Simulation summary

Within DFT-r2SCAN, VRuAs [No. 216] is found to have a bulk over shear modulus of 3.16, a longitudinal sound speed of 5.95 km/s, a transverse sound speed of 2.81 km/s, a mean sound speed of 3.16 km/s, a Debye temperature of 375 K and a minimum lattice thermal conductivity of 1.0 W/(m K). Within DFT-r2SCAN, CuCrTiS4 [No. 46] is found to have a bulk over shear modulus of 2.27, a longitudinal sound speed of 6.23 km/s, a transverse sound speed of 3.28 km/s, a mean sound speed of 3.67 km/s, a Debye temperature of 421 K and a minimum lattice thermal conductivity of 1.1 W/(m K). Within DFT-r2SCAN, Ti6In2N [P-3m1] (remark: metallic, and in good metals electrons carry most of the heat) is found to have a bulk over shear modulus of 1.82, a longitudinal sound speed of 5.87 km/s, a transverse sound speed of 3.30 km/s, a mean sound speed of 3.67 km/s, a Debye temperature of 431 K and a minimum lattice thermal conductivity of 1.1 W/(m K). Ti2FePdPt2Al2 [No. 115] was studied in DFT-r2SCAN (remark: metallic, and in good metals electrons carry most of the heat), where its bulk over shear modulus equals 3.17, its longitudinal sound speed equals 5.12 km/s, its transverse sound speed equals 2.42 km/s, its mean sound speed equals 2.72 km/s, its Debye temperature equals 332 K and its minimum lattice thermal conductivity equals 0.93 W/(m K). Within DFT-r2SCAN, Ag5BiS4 [No. 59] is found to have a bulk over shear modulus of 3.44, a longitudinal sound speed of 2.67 km/s, a transverse sound speed of 1.22 km/s, a mean sound speed of 1.38 km/s, a Debye temperature of 147 K and a minimum lattice thermal conductivity of 0.37 W/(m K). Within DFT-r2SCAN, Ac3AuO6 [No. 10] is found to have a bulk over shear modulus of 2.35, a longitudinal sound speed of 4.34 km/s, a transverse sound speed of 2.26 km/s, a mean sound speed of 2.53 km/s, a Debye temperature of 293 K and a minimum lattice thermal conductivity of 0.75 W/(m K). ZrFe4Pt [No. 216] was studied in DFT-r2SCAN (remark: metallic, and in good metals electrons carry most of the heat), where its bulk over shear modulus equals 2.09, its longitudinal sound speed equals 5.25 km/s, its transverse sound speed equals 2.84 km/s, its mean sound speed equals 3.17 km/s, its Debye temperature equals 393 K and its minimum lattice thermal conductivity equals 1.1 W/(m K). Within DFT-r2SCAN, NbFeGe [No. 38] (remark: metallic, and in good metals electrons carry most of the heat) is found to have a bulk over shear modulus of 2.01, a longitudinal sound speed of 5.87 km/s, a transverse sound speed of 3.21 km/s, a mean sound speed of 3.58 km/s, a Debye temperature of 435 K and a minimum lattice thermal conductivity of 1.1 W/(m K). Within DFT-r2SCAN, ThPdAl [P-62m] (remark: metallic, and in good metals electrons carry most of the heat) is found to have a bulk over shear modulus of 2.65, a longitudinal sound speed of 4.20 km/s, a transverse sound speed of 2.10 km/s, a mean sound speed of 2.36 km/s, a Debye temperature of 253 K and a minimum lattice thermal conductivity of 0.61 W/(m K). cobalt dioxide (CoO2) [No. 12] was studied in r2SCAN+U+rVV10, where its bulk over shear modulus equals 1.79, its longitudinal sound speed equals 5.22 km/s, its transverse sound speed equals 2.96 km/s, its mean sound speed equals 3.29 km/s, its Debye temperature equals 456 K and its minimum lattice thermal conductivity equals 1.3 W/(m K). Within r2SCAN+U, MnInTaO6 [No. 102] is found to have a bulk over shear modulus of 2.19, a longitudinal sound speed of 6.97 km/s, a transverse sound speed of 3.71 km/s, a mean sound speed of 4.15 km/s, a Debye temperature of 552 K and a minimum lattice thermal conductivity of 1.6 W/(m K). Within DFT-r2SCAN, HfTi2Ni4As4 [Pm] (remark: metallic, and in good metals electrons carry most of the heat) is found to have a bulk over shear modulus of 2.15, a longitudinal sound speed of 5.50 km/s, a transverse sound speed of 2.95 km/s, a mean sound speed of 3.29 km/s, a Debye temperature of 397 K and a minimum lattice thermal conductivity of 1.0 W/(m K). Within DFT-r2SCAN, Ti2Ni-type Hf2Rh (remark: metallic, and in good metals electrons carry most of the heat) is found to have a bulk over shear modulus of 2.98, a longitudinal sound speed of 4.10 km/s, a transverse sound speed of 1.97 km/s, a mean sound speed of 2.22 km/s, a Debye temperature of 246 K and a minimum lattice thermal conductivity of 0.62 W/(m K). When Hf2Rh (Fd-3m) is measured, the Debye temperature is 178 K (calorimetric, annealed 2 h at 1300 C). Within DFT-r2SCAN, Zr2GeTe [R3m] (remark: metallic, and in good metals electrons carry most of the heat) is found to have a bulk over shear modulus of 1.73, a longitudinal sound speed of 5.08 km/s, a transverse sound speed of 2.90 km/s, a mean sound speed of 3.22 km/s, a Debye temperature of 339 K and a minimum lattice thermal conductivity of 0.76 W/(m K). Within DFT-r2SCAN, Ta7Nb5 [No. 65] (remark: metallic, and in good metals electrons carry most of the heat) is found to have a bulk over shear modulus of 4.37, a longitudinal sound speed of 4.33 km/s, a transverse sound speed of 1.81 km/s, a mean sound speed of 2.05 km/s, a Debye temperature of 233 K and a minimum lattice thermal conductivity of 0.64 W/(m K). Fe6Ni5Cu [No. 65] was studied in DFT-r2SCAN (remark: metallic, and in good metals electrons carry most of the heat), where its bulk over shear modulus equals 2.32, its longitudinal sound speed equals 5.93 km/s, its transverse sound speed equals 3.10 km/s, its mean sound speed equals 3.47 km/s, its Debye temperature equals 461 K and its minimum lattice thermal conductivity equals 1.3 W/(m K). Within DFT-r2SCAN, Sc6CoSb2 [No. 189] (remark: metallic, and in good metals electrons carry most of the heat) is found to have a bulk over shear modulus of 1.68, a longitudinal sound speed of 5.39 km/s, a transverse sound speed of 3.11 km/s, a mean sound speed of 3.45 km/s, a Debye temperature of 367 K and a minimum lattice thermal conductivity of 0.82 W/(m K). MgCr6P4 [No. 187] was studied in DFT-r2SCAN (remark: metallic, and in good metals electrons carry most of the heat), where its bulk over shear modulus equals 1.38, its longitudinal sound speed equals 6.35 km/s, its transverse sound speed equals 3.85 km/s, its mean sound speed equals 4.25 km/s, its Debye temperature equals 527 K and its minimum lattice thermal conductivity equals 1.4 W/(m K). Within DFT-r2SCAN, MgPd4Ga3 [No. 146] (remark: metallic, and in good metals electrons carry most of the heat) is found to have a bulk over shear modulus of 3.50, a longitudinal sound speed of 4.56 km/s, a transverse sound speed of 2.08 km/s, a mean sound speed of 2.34 km/s, a Debye temperature of 283 K and a minimum lattice thermal conductivity of 0.80 W/(m K). Within DFT-r2SCAN, W4Fe3 [No. 191] (remark: metallic, and in good metals electrons carry most of the heat) is found to have a bulk over shear modulus of 2.62, a longitudinal sound speed of 4.99 km/s, a transverse sound speed of 2.51 km/s, a mean sound speed of 2.82 km/s, a Debye temperature of 350 K and a minimum lattice thermal conductivity of 0.97 W/(m K). ScMnGa5 [No. 123] was studied in DFT-r2SCAN (remark: metallic, and in good metals electrons carry most of the heat), where its bulk over shear modulus equals 1.73, its longitudinal sound speed equals 4.77 km/s, its transverse sound speed equals 2.72 km/s, its mean sound speed equals 3.02 km/s, its Debye temperature equals 352 K and its minimum lattice thermal conductivity equals 0.87 W/(m K). Within DFT-r2SCAN, KGdPdO3 [No. 12] is found to have a bulk over shear modulus of 1.81, a longitudinal sound speed of 4.82 km/s, a transverse sound speed of 2.72 km/s, a mean sound speed of 3.03 km/s, a Debye temperature of 365 K and a minimum lattice thermal conductivity of 0.94 W/(m K). Mg4RhAu [No. 12] was studied in DFT-r2SCAN (remark: metallic, and in good metals electrons carry most of the heat), where its bulk over shear modulus equals 1.86, its longitudinal sound speed equals 4.35 km/s, its transverse sound speed equals 2.44 km/s, its mean sound speed equals 2.71 km/s, its Debye temperature equals 309 K and its minimum lattice thermal conductivity equals 0.75 W/(m K). Within r2SCAN+U, KMn2O(HPO4)(PO4) [No. 11] is found to have a bulk over shear modulus of 2.40, a longitudinal sound speed of 6.27 km/s, a transverse sound speed of 3.24 km/s, a mean sound speed of 3.63 km/s, a Debye temperature of 470 K and a minimum lattice thermal conductivity of 1.3 W/(m K).